Simulation summary

Task: estimate the optB88-vdW result for Cr3Si-type Nb₃Pt (remark: doubtful: it includes the strain energy of another functional's geometry).
Answer: E_f -0.41 eV per atom

Task: estimate the DFT-PBEsol result for BeHg₂SSe₂ (P3m1).
Answer: E_f -0.12 eV per atom

Task: estimate the DFT-PBEsol result for AgCuBi2O2Se2 (P-4m2).
Answer: E_f -0.68 eV per atom

Q: What does hybrid DFT (HSE06) give for Mg5Cd (Amm2)?
A: The E_f is -0.04 eV per atom.

Q: What does MACE-MPA-0 (machine-learned potential) give for CuBi₃O₆ (P2/m)?
A: The E_f is -1.20 eV per atom.

Task: estimate the DFT (r2SCAN) result for Ca4Au2O (P21/m).
Answer: E_f -1.33 eV per atom

Task: estimate the DFT-PBEsol result for NbSbO5 (P4/nmm).
Answer: E_f -1.93 eV per atom

Q: What does MACE-MPA-0 (machine-learned potential) give for Cr₇Ga₃ (C2/m)?
A: The E_f is 0.11 eV per atom.

Q: What does MACE-MPA-0 (machine-learned potential) give for Fe₃CoPt₄ (C2/m)?
A: The E_f is -0.21 eV per atom.

Task: estimate the SCAN result for AlHf₂NbO₈ (I4̄m2) (remark: doubtful: it includes the strain energy of another functional's geometry).
Answer: E_f -3.28 eV per atom

Q: What does r2SCAN+D3(BJ) give for C₆H₂Cl₂O₄ (P2₁/c) (remark: doubtful: it includes the strain energy of another functional's geometry)?
A: The E_f is -0.55 eV per atom.

Q: What does DFT (LDA) give for Li₂MgBr₄ (Cmmm)?
A: The E_f is -1.89 eV per atom.

Task: estimate the r2SCAN+D4 result for Ga₂Al₄Sb₃As₃ (Cm) (remark: doubtful: it includes the strain energy of another functional's geometry).
Answer: E_f -0.33 eV per atom

Q: What does DFT-PBEsol give for PbCdSeTe (P3m1)?
A: The E_f is -0.30 eV per atom.

Q: What does TM give for BaSrCeFeO₆ (F4̄3m)?
A: The E_f is -2.67 eV per atom.

Task: estimate the r2SCAN+SOC result for Y₂LuHf₃Ir₆ (Immm).
Answer: E_f -0.89 eV per atom

Q: What does DFT (r2SCAN) give for Al₂Ge₃ (Fmmm)?
A: The E_f is 0.34 eV per atom.

Q: What does DFT-PBEsol give for ZrNi8 (I4/mmm) (spins ferromagnetic)?
A: The E_f is -0.17 eV per atom.

Task: estimate the DFT (r2SCAN) result for HfGeSe₄ (I4₁/a).
Answer: E_f -0.70 eV per atom

Task: estimate the PET-OMAD-S (machine-learned potential) result for Sc₄PdCu₂Ga (R3̄m).
Answer: E_f -0.54 eV per atom

Q: What does DFT (LDA) give for Pb4GeS5 (I4) (remark: doubtful: it includes the strain energy of another functional's geometry)?
A: The E_f is -0.60 eV per atom.

Task: estimate the mBEEF result for Ti₂TaAl (P4/mmm).
Answer: E_f -0.22 eV per atom

Task: estimate the SCAN result for WGe₂ (P6₂22).
Answer: E_f 0.17 eV per atom

Task: estimate the DFT-PBEsol result for Zn6NAsBi2 (Fm-3m).
Answer: E_f 0.27 eV per atom